Computed values

- surface reaction SiCl4(ads) → SiCl3(ads) + Cl(ads) on Co/Si-terminated CoSi(100) with 13.7 Si adatoms per nm², surface cell area 1.17 nm²: RPBE//rev-vdW-DF2 (remark: the saddle is mainly another motion than the bond's breaking) apparent activation energy relative to the gas-phase reactant 1.16 eV
- surface reaction SiCl4_ad → SiCl3_ad + Cl_ad on Si-terminated TaSi2(10-12) in the presence of 6.5 coadsorbed I per nm², surface cell area 1.53 nm²: optB88-vdW//rev-vdW-DF2 (remark: the same calculation in rev-vdW-DF2 missed its lab check on clean surfaces' barriers; the barrier may be too high, as the path starts above the reactants' lowest state; the surface itself rearranges; the layer rearranges into a higher form than its reference, and a lower one may exist; the search may have missed a lower arrangement of the layer; DFT didn't follow the whole path) apparent activation energy relative to the gas-phase reactant 2.53 eV, coverage-induced shift of the transition-state energy from its clean-surface value, both relative to the gas phase 2.51 eV
- reaction chd* → cyclo[CH2CHCHCHCHCH]* + H* on Ru(0001) precovered with 0.6 cymene per nm², 1.59 nm² cell, chd: 1,3-cyclohexadiene, cymene: p-cymene: RPBE//rev-vdW-DF2 (remark: any barrier to entering the layer is left out) apparent activation energy relative to the gas-phase reactant -0.29 eV
- bond scission N2H4(a) → NH2NH(a) + H(a) on Mo(321) with an ethylbenzene adlayer of 1.2 molecules/nm², 1.67 nm² cell, PhEt: ethylbenzene: RPBE//rev-vdW-DF2 (remark: any barrier to entering the layer is left out) apparent activation energy relative to the gas-phase reactant -0.20 eV
- reaction Rh(CH2CHCHCH2)(Cp)* → Rh(CH2CHCHCH)(Cp)* + H* on Rh(111) precovered with 12.7 H per nm², surface cell area 1.57 nm²: rev-vdW-DF2 (remark: this method missed its lab check on clean surfaces' barriers) apparent activation energy relative to the gas-phase reactant -0.81 eV
- the reaction SiH3N(CH3)2* → N(CH3)2* + SiH3* on Si-terminated C54-TiSi2(111) precovered with 17.6 Ti per nm², 1.36 nm² cell: optB88-vdW//rev-vdW-DF2 (remark: the same calculation in rev-vdW-DF2 missed its lab check on clean surfaces' barriers; the program warned about an electronic state) apparent activation energy relative to the gas-phase reactant -2.47 eV
- the reaction Al(CH3)2Cl* → Al(CH3)2* + Cl* on Al-terminated Al3Ta(110) precovered with 15.1 F per nm², 1.4 nm² cell: r2SCAN+rVV10//rev-vdW-DF2 (remark: the same calculation in rev-vdW-DF2 missed its lab check on clean surfaces' barriers; the layer has a lower arrangement that the search missed; the surface itself rearranges; counts from the reactant's rearranged layer; the search may have missed a lower arrangement of the layer; may include a further rebuilding of the surface; any barrier to entering the layer is left out) apparent activation energy relative to the gas-phase reactant -1.96 eV
- reaction AlCl3* → AlCl2* + Cl* on Al-terminated θ-CuAl2(001) precovered with 2.2 dmap per nm², 1.83 nm² cell, dmap: 1-dimethylamino-2-propoxide: rev-vdW-DF2 (remark: this method missed its lab check on clean surfaces' barriers; the layer rearranges into a higher form than its reference, and a lower one may exist) apparent activation energy relative to the gas-phase reactant -1.45 eV
- SiH3CH3* splitting into CH3* and SiH3* on the (112) facet of tetragonal WSi2, Si-terminated, with 18.5 W per nm² preadsorbed, surface cell area 1.24 nm²: RPBE//rev-vdW-DF2 (remark: the layer is metastable; only an estimate, as no saddle converged; further bonds break past the saddle) apparent activation energy relative to the gas-phase reactant -2.11 eV
- surface reaction SiH3Cl_ad → SiH3_ad + Cl_ad on Si-terminated Mo3Si(110) in the presence of 5.9 coadsorbed I per nm², surface cell area 1.35 nm²: RPBE//rev-vdW-DF2 apparent activation energy relative to the gas-phase reactant 2.42 eV
- decomposition of adsorbed RuH2(PF3)4 to adsorbed RuH2(PF3)3 and adsorbed PF3 on Al/Ru-terminated RuAl(110): r2SCAN+rVV10//rev-vdW-DF2 (remark: the same calculation in rev-vdW-DF2 missed its lab check; only an estimate, as no saddle converged; the slab's lower magnetic state isn't used) apparent activation energy relative to the gas-phase reactant -1.19 eV
- SiBr3I(ads) → SiBr2I(ads) + Br(ads) on HfSi(210) (Si termination, b < c < a setting): r2SCAN+rVV10//rev-vdW-DF2 (remark: the same calculation in rev-vdW-DF2 missed its lab check; a lower path, on which other bonds change too, may exist; the barrier may be too low, as DFT didn't follow the whole path; it probably has a faster way to split) apparent activation energy relative to the gas-phase reactant -2.17 eV
- reaction Ir(C2H4)2(Cp)* → Ir(C2H4)(Cp)* + C2H4* on Ir(111) precovered with 5.0 O per nm², surface cell area 1.61 nm²: optB88-vdW//rev-vdW-DF2 (remark: the same calculation in rev-vdW-DF2 missed its lab check on clean surfaces' barriers; any barrier to entering the layer is left out) apparent activation energy relative to the gas-phase reactant 0.17 eV
- reaction Si2H6* → 2 SiH3* on Ni-terminated δ-Ni2Si(100) (axes b < a < c) precovered with 2.9 PF3 per nm², surface cell area 1.05 nm²: optB88-vdW//rev-vdW-DF2 (remark: the same calculation in rev-vdW-DF2 missed its lab check on clean surfaces' barriers; the barrier may be too high, as the path starts above the reactants' lowest state; the saddle has no imaginary mode on a rigid slab; the layer rearranges into a higher form than its reference, and a lower one may exist; the barrier may be too low, as DFT didn't follow the whole path; an earlier saddle may be higher) apparent activation energy relative to the gas-phase reactant -1.67 eV
- reaction Ti(CH3)Cl3* → TiCl3* + CH3* on Al-terminated γ-TiAl(110) precovered with 6.6 C2H5 per nm², surface cell area 1.37 nm²: rev-vdW-DF2 (remark: this method missed its lab check on clean surfaces' barriers; the barrier may be far too high, as the path may not begin at the reactant's lowest pose; the surface itself rearranges; the layer rearranges into a higher form than its reference, and a lower one may exist; may include a further rebuilding of the surface) apparent activation energy relative to the gas-phase reactant 2.53 eV
- reaction Co(tmeda)Cl2* → CoCl2* + tmeda* on Si-terminated CoSi2(111) precovered with 5.4 CH3 per nm², 1.49 nm² cell, tmeda: tetramethylethylenediamine: optB88-vdW//rev-vdW-DF2 (remark: the same calculation in rev-vdW-DF2 missed its lab check on clean surfaces' barriers; the surface itself rearranges; any barrier to entering the layer is left out; DFT didn't follow the whole path) apparent activation energy relative to the gas-phase reactant -1.23 eV
- the reaction SiH3N(CH3)2* → N(CH3)2* + SiH3* on Si-terminated tetragonal MoSi2(112) precovered with 8.1 CO per nm², 1.24 nm² cell: optB88-vdW//rev-vdW-DF2 (remark: the same calculation in rev-vdW-DF2 missed its lab check on clean surfaces' barriers; the layer has a lower arrangement that the search missed; the surface itself rearranges; counts from the reactant's rearranged layer; the top may be too high, as its layer is in a higher form than the reactant's; may include a further rebuilding of the surface) apparent activation energy relative to the gas-phase reactant 2.20 eV
- SiH3Cl* → SiH2Cl* + H* on Cl-precovered Ni/Si-terminated NiSi(111) (6.9 Cl/nm²), surface cell area 1.16 nm²: optB88-vdW//rev-vdW-DF2 (remark: the same calculation in rev-vdW-DF2 missed its lab check on clean surfaces' barriers; any barrier to entering the layer is left out) apparent activation energy relative to the gas-phase reactant 0.32 eV
- the reaction AlH(CH3)2* → AlH(CH3)* + CH3* on Al-terminated Al3Ti(110) precovered with 10.0 Cl per nm², 1.4 nm² cell: rev-vdW-DF2 (remark: this method missed its lab check on clean surfaces' barriers; the layer has a lower arrangement that the search missed; the surface itself rearranges; may include a further rebuilding of the surface; any barrier to entering the layer is left out; only an estimate, as no saddle converged) apparent activation energy relative to the gas-phase reactant -0.29 eV
- SiH4* → SiH3* + H* step on PtSi(011) with Si termination, axes b < a < c, and 10.1 F per nm² preadsorbed, surface cell area 1.58 nm²: rev-vdW-DF2 (remark: this method missed its lab check on clean surfaces' barriers; the layer has a lower arrangement that the search missed; the surface itself rearranges; counts from the reactant's rearranged layer; the top may be too high, as its layer is in a higher form than the reactant's; may include a further rebuilding of the surface; the barrier may be too low, as DFT didn't follow the whole path) apparent activation energy relative to the gas-phase reactant 0.71 eV
- reaction Ni(dmap)2* → Ni(CH3N(CH3)CH2C(CH3)O)(dmap)* + H* on Al-terminated NiAl(100), dmap: 1-dimethylamino-2-propoxide: RPBE//rev-vdW-DF2 (remark: the barrier may be too low, as DFT didn't follow the whole path) apparent activation energy relative to the gas-phase reactant -2.29 eV
- reaction SiH3N(CH3)2* → N(CH3)2* + SiH3* on Ru/Si-terminated CsCl-type RuSi(110) precovered with 4.1 N(CH3)2 per nm², surface cell area 0.97 nm²: rev-vdW-DF2 (remark: this method missed its lab check on clean surfaces' barriers; the saddle has no imaginary mode on a rigid slab; the surface itself rearranges; the layer rearranges into a higher form than its reference, and a lower one may exist; further bonds break past the saddle) apparent activation energy relative to the gas-phase reactant 0.86 eV, coverage-induced shift of the transition-state energy from its clean-surface value, both relative to the gas phase 1.86 eV
- surface reaction Rh(CH2CHCH2)(CO)2(ads) → Rh(CH2CHCH)(CO)2(ads) + H(ads) on Al/Rh-terminated RhAl(110) with 15.8 Rh adatoms per nm², surface cell area 1.01 nm²: r2SCAN+rVV10//rev-vdW-DF2 (remark: the same calculation in rev-vdW-DF2 missed its lab check on clean surfaces' barriers) apparent activation energy relative to the gas-phase reactant -4.04 eV, coverage-induced shift of the transition-state energy from its clean-surface value, both relative to the gas phase -1.81 eV